Computed values

Task: estimate the r²SCAN+rVV10 result for a vacuum-separated HfO2 (101) slab containing 12 cation planes and constructed from the non-centrosymmetric orthorhombic structure (space group Pca2_1) (Ps along c, 1 × (F⁻ adsorbed on the + face, F replacing O on the − face) per cell of area 36 Å²) (remark: not checked against measurements).
Answer: polar displacement at the film center normalized to the bulk value (along the bulk polar direction) 106 %, absolute in-plane polar displacement of the cations with respect to the anions at mid-film 0.206 Å and polar shift of the cation sublattice against the anion sublattice at the slab center, toward the positive face 0.223 Å

Q: What does r²SCAN+rVV10 give for a vacuum-separated ZrO2 (011) slab containing 6 cation planes and constructed from the non-centrosymmetric orthorhombic structure (space group Pca2_1) (Ps along c, 1 × (F⁻ adsorbed on the + face, F replacing O on the − face) per cell of area 38 Å²) (remark: not checked against measurements)?
A: The polar displacement at the film center normalized to the bulk value (along the bulk polar direction) is 106 %, the absolute in-plane polar displacement of the cations with respect to the anions at mid-film is 0.220 Å and the polar shift of the cation sublattice against the anion sublattice at the slab center, toward the positive face is 0.217 Å.

Q: What does r²SCAN+rVV10 give for a vacuum-separated Hf0.5Zr0.5O2 (011) slab containing 8 cation planes and constructed from the non-centrosymmetric orthorhombic structure (space group Pca2_1) (polar along c, Hf and Zr ordered in alternate layers, after adsorption of 3 NH3 on each face of the 37 Å² cell) (remark: not checked against measurements)?
A: The polar displacement at the film center normalized to the bulk value (along the bulk polar direction) is 66 %, the absolute in-plane polar displacement of the cations with respect to the anions at mid-film is 0.204 Å and the polar shift of the cation sublattice against the anion sublattice at the slab center, toward the positive face is 0.067 Å.